First-principles data

scheelite-type silver perrhenate by HSE -> theoretical band-gap energy 3.42 eV
HfZn (space group Pm3̄m) by r²SCAN -> shear modulus of elasticity 55 GPa, E 143 GPa
Ta₅GaSn₂ (space group I4/mcm) by r²SCAN (remark: −0.89 eV on another face) -> Ead of H using r²SCAN -1.39 eV
Bi17In6GaO36 (space group P1), no spin by r2SCANh -> formation energy from the elements -1.36 eV per atom
Li₉Mn₇O₁₆ (space group P1̄) by r2SCAN+U (remark: the magnetic order is undecided) -> largest local moment 3.30 μ_B, saturation magnetic polarisation Js 0.16 T, energy of the lowest non-ferromagnetic order relative to the ferromagnetic state -31 meV per magnetic atom
(0001)-oriented Nd₂TeS₂ surface (space group P3̄m1) by r2SCAN+rVV10 (remark: about 0.5 eV less on a face of like energy; 4f levels left out) -> semilocal EA 4.05 eV, semilocal ionisation potential IP = E_vac − EV 5.91 eV
NdPd₃S₄ (space group Pm3̄n) by r²SCAN -> atomic volume 19.1 Å3/atom
Pu₂Al₃Ge (space group R3̄m) by r²SCAN -> average energy of a set of vacancies 1.45 eV
Ni8TiSn7(BO3)16 (space group R-3) by r2SCAN+U (remark: the magnetic order is undecided) -> largest local moment 1.74 μ_B, saturation magnetic polarisation Js 0.00 T, energy of the lowest non-ferromagnetic order relative to the ferromagnetic state 0.0 meV per magnetic atom
Ti₆VO₁₂ (space group R3̄) by r²SCAN -> shear modulus of elasticity 50 GPa, E 139 GPa
PbBiO(AsO4) (space group P-1) by the study of doping limits (r2SCAN, against HSE06's band edges) -> depth of the n-type pinning level below the bottom of the conduction band 1.39 eV, lowest Fermi level attainable by p-type doping, referenced to the VBM 1.75 eV
LaNiI (space group P6₃/mmc) by r2SCAN+rVV10 -> density 6.15 g/cc, ΔE vs. competing phases 39 meV per atom, E_coh per atom 4.49 eV per atom, DOS at the Fermi level 0.79 per eV per atom
CuSiO3 (space group Pmma) by r²SCAN -> largest local moment 0.71 μ_B, saturation magnetic polarisation Js 0.00 T, energy of the lowest non-ferromagnetic order relative to the ferromagnetic state -3 meV per magnetic atom
β-gallium(III) oxide by G₀W₀@r2SCAN -> theoretical difference between the direct and fundamental G0W0 band gaps without excitonic effects 0.08 eV
cubic dicalcium germanide by r2SCAN+rVV10 -> formation energy from the elements -0.73 eV per atom
wurtz-stannite Cu₂CdSiSe₄, gap: HSE06, wavelength: 589, thickness: 500 by r2SCAN with independent particles and HSE06's gap, at long wavelengths -> zero-frequency IPA refractive index n(0) 2.67, long-wavelength birefringence in the independent-particle approximation 0.056